First-principles data

Q: What does GGA-PBEsol give for In2S [#224]?
A: The density is 3.490 g/cm³, the mean distance to the nearest neighbour is 2.724 Å, the lattice constant a is 6.292 Å and the mean distance from the In site to its 2 nearest neighbours is 2.724 Å.
In experiments on In2S (phase not stated), the density is 5.87 g/cm³.

Task: estimate the GGA-PBE result for PtCu2Ti [#216].
Answer: density 10.87 g/cm³, mean distance to the nearest neighbour 2.638 Å, lattice constant a 6.092 Å and mean distance from the Pt site to its 8 nearest neighbours 2.638 Å

Q: What does GGA-PBEsol give for NbTiSi2 [#65]?
A: The density is 5.493 g/cm³, the mean distance to the nearest neighbour is 2.567 Å, the lattice constant a is 3.550 Å, the lattice constant b is 4.465 Å, the lattice constant c is 7.512 Å and the mean distance from the Nb site to its 12 nearest neighbours is 2.806 Å.

Q: What does GGA-PBE give for Ag2CoAl [#225]?
A: The density is 8.235 g/cm³, the mean distance to the nearest neighbour is 2.703 Å, the lattice constant a is 6.243 Å and the mean distance from the Al site to its 8 nearest neighbours is 2.703 Å.